Computed values

InAlSbAs in No. 25 by PET-MAD-S 1.6 (machine-learned potential) => formation energy -0.33 eV/atom
TaNb$_3$VN$_5$ in No. 160, at 4 GPa by DFT (PBEsol) => density of states within about 0.2 eV of the Fermi level 0.519 states/eV per atom